Calculated properties

With r2SCAN, we obtain for monoclinic Zn11InGa [C2/m, monoclinic] a modulus of the gallium nuclear quadrupole coupling e²Qq/h of 12.0 MHz and a highest NQR transition frequency for Ga of 6.79 MHz.

With r2SCAN+rVV10, we obtain for monoclinic CaLaY2Sb4 [P2/m, monoclinic] a modulus of the lanthanum nuclear quadrupole coupling e²Qq/h of 3.25 MHz and a highest NQR transition frequency for La of 0.696 MHz.

Calculations on trigonal RbScGeBr6 [P312, trigonal] with r2SCAN+rVV10 yield a modulus of the scandium nuclear quadrupole coupling e²Qq/h of 1.30 MHz, a highest NQR transition frequency for Sc of 0.279 MHz, a principal EFG component V_zz at the Ge site of -0.171 ×10²¹ V/m², a η_Q(Ge) of 0.00, a modulus of the germanium nuclear quadrupole coupling e²Qq/h of 0.812 MHz and a highest NQR transition frequency for Ge of 0.135 MHz.

With r2SCAN, we obtain for TiCrPd6 [P4/mmm] a modulus of the chromium nuclear quadrupole coupling e²Qq/h of 4.86 MHz and a highest NQR transition frequency for Cr of 2.43 MHz.

Calculations on tetragonal LaCu8Zn4 [I4/mmm, tetragonal] with r2SCAN yield a modulus of the zinc nuclear quadrupole coupling e²Qq/h of 4.35 MHz and a highest NQR transition frequency for Zn of 1.27 MHz.

With r2SCAN+rVV10, we obtain for trigonal BaCaAg2Bi2 [P-3m1, trigonal] a modulus of the bismuth nuclear quadrupole coupling e²Qq/h of 240 MHz and a highest NQR transition frequency for Bi of 39.9 MHz.

With r2SCAN, we obtain for hexagonal Ti2Mn3Fe [P63/mmc, hexagonal] a modulus of the manganese nuclear quadrupole coupling e²Qq/h of 16.9 MHz, a highest NQR transition frequency for Mn of 4.85 MHz, a principal EFG component V_zz at the Fe site of -3.25 ×10²¹ V/m² and a η_Q(Fe) of 0.33.

With r2SCAN+rVV10, we obtain for monoclinic C7H4ClFO [P21/c, monoclinic] a modulus of the chlorine nuclear quadrupole coupling e²Qq/h of 57.2 MHz, a highest NQR transition frequency for Cl of 28.9 MHz, a principal EFG component V_zz at the F site of 26.9 ×10²¹ V/m² and a η_Q(F) of 0.23.

Calculations on Ga2Al2GeO8 [C2/m] with r2SCAN yield a modulus of the aluminum nuclear quadrupole coupling e²Qq/h of 2.84 MHz, a highest NQR transition frequency for Al of 0.786 MHz, a principal EFG component V_zz at the Ge site of -8.82 ×10²¹ V/m², a η_Q(Ge) of 0.37, a modulus of the germanium nuclear quadrupole coupling e²Qq/h of 41.8 MHz and a highest NQR transition frequency for Ge of 6.89 MHz.

With r2SCAN, we obtain for hexagonal Sc2Zn3In3 [P-6m2, hexagonal] a modulus of the indium nuclear quadrupole coupling e²Qq/h of 160 MHz and a highest NQR transition frequency for In of 26.4 MHz.

Calculations on tetragonal Mg6CuIn [I4/mmm, tetragonal] with r2SCAN yield a modulus of the indium nuclear quadrupole coupling e²Qq/h of 20.1 MHz and a highest NQR transition frequency for In of 3.36 MHz.

With r2SCAN+rVV10, we obtain for orthorhombic Rb2MnSe3 [Cmcm, orthorhombic] a modulus of the manganese nuclear quadrupole coupling e²Qq/h of 12.8 MHz and a highest NQR transition frequency for Mn of 3.82 MHz.

Calculations on hexagonal Zr4SiC2S [P-6m2, hexagonal] with r2SCAN yield a modulus of the sulfur nuclear quadrupole coupling e²Qq/h of 4.65 MHz and a highest NQR transition frequency for S of 2.33 MHz.

Calculations on orthorhombic Hf2ZrPdCu2Al3 [Amm2, orthorhombic] with r2SCAN yield a modulus of the zirconium nuclear quadrupole coupling e²Qq/h of 32.8 MHz, a highest NQR transition frequency for Zr of 9.50 MHz, a principal EFG component V_zz at the Pd site of -5.39 ×10²¹ V/m², a η_Q(Pd) of 0.17, a modulus of the palladium nuclear quadrupole coupling e²Qq/h of 86.0 MHz and a highest NQR transition frequency for Pd of 25.6 MHz.

With r2SCAN, we obtain for orthorhombic barium lanthanum indate [Pca21, orthorhombic] a modulus of the lanthanum nuclear quadrupole coupling e²Qq/h of 69.9 MHz, a highest NQR transition frequency for La of 14.0 MHz, a principal EFG component V_zz at the In site of 6.35 ×10²¹ V/m², a η_Q(In) of 0.23, a modulus of the indium nuclear quadrupole coupling e²Qq/h of 118 MHz and a highest NQR transition frequency for In of 19.7 MHz.

With r2SCAN+rVV10, we obtain for rhombohedral CsTl2SbCl6 [R3, rhombohedral] a modulus of the antimony nuclear quadrupole coupling e²Qq/h of 74.3 MHz and a highest NQR transition frequency for Sb of 22.3 MHz.